DFT results

β-Si3N4(0001) with 6.0 NH2 and 6.0 NH per nm², etch step (*N)2(*NH)SiBr + HF(g) + H2O(g) → (*N)2(*NH)SiF + HBr(g) + H2O(g) (HF replacing Br, with H2O as the proton's relay), 1.50 nm² cell; r2SCAN+rVV10 (remark: a proton is already shared or passed in the adsorbed state; the saddle covers only part of the step); zero-point vibrational energy (ZPVE) correction to the barrier height from the adsorbed state: -0.03 eV
α-cristobalite SiO2(101) with 4.9 single silanols per nm², reaction O-Mn(iPr-amd)* + H2 → O-MnH* + HiPr-amd (co-reactant's ligand exchange; following O-H* + Mn(iPr-amd)2 → O-Mn(iPr-amd)* + HiPr-amd; the grafted Mn is bonded to one O and one OH of the surface; iPr-amd = N,N'-diisopropylacetamidinato), 1.63 nm² cell; r2SCAN+rVV10; ZPE(TS) − ZPE(adsorbed state): 0.03 eV; zero-point correction to ETS, with the separated reactants as the zero of energy: 0.10 eV; zero-point vibrational contribution to ΔE_ads in the pre-reaction state: 0.07 eV; zero-point vibrational contribution to the energy of reaction, from isolated reactants to isolated products: 0.23 eV